Calculated properties

beta-PbLi was studied in PBEsol, where its D(E) averaged from about 0.2 eV below to about 0.2 eV above EF equals 0.341 states/eV per atom, its average band velocity magnitude at EF equals 13.98 10⁵ m/s, its G_VRH equals 13.45 GPa, its E_VRH equals 36.00 GPa, its C11 equals 49.27 GPa and its C12 equals 31.21 GPa.

Within LDA, TiSiC2 (space group Cm) is found to have a reciprocal of the direction-averaged inverse hole effective mass of 0.843 mₑ.

NbTaTiC3 (space group P3m1) was studied in r2SCAN, where its formation energy from the elements equals -0.9 eV per atom.

Within PET-OMat-S (machine-learned potential), Mn5FeSn2 (space group Amm2) (remark: without LO-TO splitting) is found to have a highest-frequency Γ mode without LO–TO splitting of 303 cm-1.